Computed values

1. reaction of WF6 with HI to form WF5I and HF in the gas phase: ωB97M-V//ωB97X-D3(BJ) (remark: this method missed its lab check on transition metals' reaction enthalpies) enthalpy change from reactants to products at 298 K 69.9 kJ/mol, reaction Gibbs energy ΔrG at 100 °C and 1 bar 65.5 kJ/mol, reaction Gibbs energy ΔrG at 200 °C and 1 bar 64.5 kJ/mol, reaction Gibbs energy ΔrG at 300 °C and 1 bar 63.6 kJ/mol, reaction Gibbs energy ΔrG at 400 °C and 1 bar 62.6 kJ/mol
2. HfZrO4 (Pc, monoclinic), vacancy-gallium pair (VO–GaHf), ferroelectric orthorhombic phase with alternating (001) planes of Hf and Zr, q = -1, at the O site neighboring 2 Hf at 2.04–2.14 Å and 1 Zr at 2.17 Å: DFT (r2SCAN) O Bader charge (one atom, 3.0 Å from the defect center) -1.38 e, mean QTAIM charge q(O) of 2 atoms 3.2 Å from the centre of the defect -1.33 e, O Bader charge (one atom, 3.3 Å from the defect center) -1.34 e, mean QTAIM charge q(O) of 2 atoms 3.4 Å from the centre of the defect -1.33 e, Zr Bader charge (one atom, 3.5 Å from the defect center) 2.67 e, O Bader charge (one atom, 3.6 Å from the defect center) -1.29 e
3. dicobalt hexacarbonyl tert-butylacetylene adsorbed on α-quartz SiO2(0001) with 9.7 geminal silanols per nm², molecular adsorption, coverage 0.70 nm⁻²: rev-vdW-DF2//r2SCAN+rVV10 (remark: the same calculation in r2SCAN+rVV10 missed its lab check) E_ads (negative for stable adsorption) -0.65 eV
4. Cu in place of one Ru atom in the top plane of the Al/Ru-terminated RuAl(110) surface: rev-vdW-DF2 (remark: this method missed its lab check on pure metals) E_f(Cu_Ru) with respect to solid Cu and Ru -0.42 eV, E_seg (vs. equivalent site 4.2 Å deep, negative when this site is preferred) -0.75 eV
5. β-Ga2O3 (space group C2/m) doped with 3.2×10²¹ cm⁻³ Zr (8.33% substitution on the Ga sublattice), ordered array of neutral impurities, 6 nearest-neighbor O, pure host's r2SCAN lattice, spin-orbit coupling neglected: TASK on r2SCAN geometries (remark: not checked against measurements; dopant states pin the Fermi level, so the carrier count is an estimate) VBM shift upon doping, with host-core alignment -0.150 eV, valence-band-edge spectral weight after doping 91 %, zirconium character of the valence band edge 0.2 %, CBM shift upon doping, with host-core alignment 0.056 eV, remaining spectral weight at the bottom of the conduction band 91 %, projection of the CBM state onto Zr 1.8 %
6. cubic diamond (C), substitutional niobium atom (NbC), lowest formation energy configuration for each q: hybrid DFT (HSE06) V_rel (q = +1, EF = VBM) 14.3 Å^3, trace of the relaxation volume tensor for q = +1, EF at the CBM 15.2 Å^3, sensitivity of the defect formation energy to biaxial tensile strain in the (001) plane, charge state +1, electron chemical potential at the VBM -740 meV/%, strain derivative of the defect formation energy for uniaxial stress along [110] (tensile strain positive), charge state +1, EF at the VBM, minimum over defect orientations -483 meV/%, maximum strain derivative of the defect formation energy over orientations, uniaxial tension along [110], charge state +1, Fermi level at the VBM -250 meV/%
7. antipolar o-ZrO2 (211) film (Pbca, freestanding, 5 cation layers thick), hkl in the 10.1 × 5.3 × 5.1 Å cell setting, 8 H2O/91 Å² adsorbed on each face: r2SCAN+rVV10 (remark: not checked against measurements) average metal–OH bond length of surface μ_2-OH 2.22 Å, average Bader charge per surface OH group with 2 cation neighbors -0.70 e, average metal–OH bond length of surface μ_3-OH 2.30 Å, average Bader charge per surface OH group with 3 cation neighbors -0.70 e, mean net charge (Bader) on surface H2O with no bonded cation neighbours -0.01 e, average bond length of surface H2O bonded to 1 metal atom 2.35 Å
8. CaNi2Ge2 (I4/mmm, tetragonal), (100) single crystal, transport along [010], fully diffuse surface scattering (p = 0): r2SCAN + a Boltzmann size-effect model (remark: not checked against measurements; its bulk resistivity comes from a calculation that missed its lab check) electrical resistivity as a 5 nm thin film at 295 K 29.3 uOhm cm, electrical resistivity as a 10 nm thin film at 295 K 24.2 uOhm cm, electrical resistivity as a 20 nm thin film at 295 K 21.6 uOhm cm
9. bare buckled-dimer Si(100)-p(2×2) surface, band of the antisymmetric deformation of CH3 bonded to Si (mixed with the umbrella of CH3 bonded to N; 6 modes per cell) at the reacting site after the step SiMe3(NMe2) → SiMe3* + NMe2*, 1.2 nm² supercell: rev-vdW-DF2 (remark: the product may have lower forms) intensity-weighted band center in the harmonic approximation 1393 cm-1
10. α-GeTe (R3m, rhombohedral), carbon replacing tellurium (CTe), at the chemical-potential limit giving the lowest formation energy, Δμ(C) = 0 eV, Δμ(Te) = -0.08 eV (elemental references): r2SCAN+rVV10 with HSE06 band edges (remark: not checked against measurements) formation energy at the VBM for charge state -2 3.62 eV, defect formation energy at mid-gap 2.91 eV
11. bond scission of adsorbed SiH3CH3 that gives CH3* and SiH3* on Si-terminated WSi2(112) with the tetragonal crystal structure: rev-vdW-DF2 (remark: this method missed its lab check) activation energy from the adsorbed reactant 1.21 eV, transition-state energy referenced to the vapor-phase reactant 0.90 eV
12. excess Cu atom in non-crystalline Hf2Si2O5N2, in charge state 0, mean value across supercells: DFT (r2SCAN) (remark: a learned potential made the glass; charge or spin leaves the guest in some cells) Cu Bader charge, transition-state configuration of migration 0.58 e, total spin magnetic moment at the top of the migration barrier 1 Bohr magnetons, minimum Cu–neighbour separation at the saddle point of the migration path 2.09 Å, transition-state strain energy of the glass matrix for migration 1.23 eV